Simulation summary

r2SCAN, quasi-harmonic to first order run on BeZn₃Si₂O₈ (space group No. 146) finished: mean linear thermal expansion at 300 K by r2SCAN = 1.8 10⁻⁶/K, mean linear thermal expansion from 300 to 1000 K by r2SCAN = 3.5 10⁻⁶/K, mean Grüneisen parameter at 300 K by r2SCAN = 0.31, thermal pressure coefficient at 300 K by r2SCAN = 0.75 MPa/K, thermal expansion along a at 300 K by r2SCAN = 1.4 10⁻⁶/K, thermal expansion along b at 300 K by r2SCAN = 1.4 10⁻⁶/K
r2SCAN, quasi-harmonic to first order run on CuBe2AlO4 (space group P-3m1) finished: mean linear thermal expansion at 300 K by r2SCAN = 5.9 10⁻⁶/K, mean linear thermal expansion from 300 to 1000 K by r2SCAN = 8.5 10⁻⁶/K, mean Grüneisen parameter at 300 K by r2SCAN = 1.14, thermal pressure coefficient at 300 K by r2SCAN = 3.47 MPa/K
r2SCAN, quasi-harmonic to first order run on Al₃Fe₄ (space group No. 139) finished: mean linear thermal expansion at 300 K by r2SCAN = 11.3 10⁻⁶/K, mean linear thermal expansion from 300 to 1000 K by r2SCAN = 12.4 10⁻⁶/K, mean Grüneisen parameter at 300 K by r2SCAN = 1.57, thermal pressure coefficient at 300 K by r2SCAN = 4.55 MPa/K
r2SCAN, quasi-harmonic to first order run on Pd₁₆Se₇ (space group No. 217) finished: mean linear thermal expansion at 300 K by r2SCAN = 11.1 10⁻⁶/K, mean linear thermal expansion from 300 to 1000 K by r2SCAN = 11.5 10⁻⁶/K, mean Grüneisen parameter at 300 K by r2SCAN = 1.78, thermal pressure coefficient at 300 K by r2SCAN = 4.14 MPa/K